First-principles data

In experiments on KNa2Sb (Fm-3m), the band gap is 1.0 eV. In experiments on KNa2Sb (cubic, AlCu2Mn type, Fm-3m), the band gap is 1.0 eV (p-type). When KNa2Sb in No. 164 is calculated with HSEsol, the theoretical Eg (direct) is 1.04 eV, the theoretical band-gap energy (incl. SOC) is 0.78 eV, the crystallographic density Dx is 2.64 g/cc and the decomposition energy (negative if stable) is 8 meV atom⁻¹.

We ran r2SCAN+rVV10 on YInHfTe5 in Pm and found that its E_form is -0.97 eV atom⁻¹.

When Ge2NbO6 in No. 14 is calculated with DFT (r2SCAN), the crystallographic density Dx is 4.21 g/cc, the decomposition energy (negative if stable) is 119 meV atom⁻¹ and the atomization energy per atom is 5.54 eV atom⁻¹.

When ordered Ba0.8Sr0.2O in No. 87 is calculated with DFT (r2SCAN), the theoretical energy gap is 2.53 eV.

When ScTaB4 in Immm is calculated with DFT (r2SCAN), the magnetization M is 0.00 μ_B/atom.

When BaLa5Ga3 in No. 1 is calculated with DFT (r2SCAN), the E_form is -0.47 eV atom⁻¹.

When Nb3Tc in No. 225 is calculated with DFT (r2SCAN), the shear modulus μ is 64 GPa and the E-modulus is 175 GPa.

We ran DFT (r2SCAN) on Mo3Ge2 in P-1 and found that its V/N is 15.6 Å³/atom.

When Ge2Si3Se5 in C2 is calculated with r2SCAN+rVV10, the crystallographic density Dx is 4.11 g/cc and the atomization energy per atom is 3.92 eV atom⁻¹.

When NaMo2O4 in No. 15 is calculated with r2SCAN+U, the magnetization M is 0.00 μ_B/atom.

When Zn2MnWS6 in No. 1 is calculated with r2SCAN+rVV10, the crystallographic density Dx is 4.92 g/cc, the decomposition energy (negative if stable) is 67 meV atom⁻¹, the atomization energy per atom is 4.21 eV atom⁻¹ and the DOS(EF) is 0.15 per eV per atom.

When ScHf2N in No. 11 is calculated with DFT (r2SCAN), the magnetization M is 0.00 μ_B/atom.

When the (311) surface plane of silver gallium disulfide (AgGaS2) in No. 227 is calculated with DFT (r2SCAN), the surface formation energy is 0.20 J m-2.

When BiSi2O4 in No. 5 is calculated with r2SCAN+rVV10, the V/N is 16.3 Å³/atom.

We ran r2SCAN+rVV10 on YBiIrO5 in No. 62 and found that its V/N is 14.1 Å³/atom.

We ran r2SCAN+U on Cs3Cu2O5 in No. 63 and found that its largest atom-resolved magnetic moment is 0.92 Bohr magnetons, its μ0M is 0.00 T and its energy gain of the FM state over the most stable alternative spin configuration is -3 meV per magnetic atom.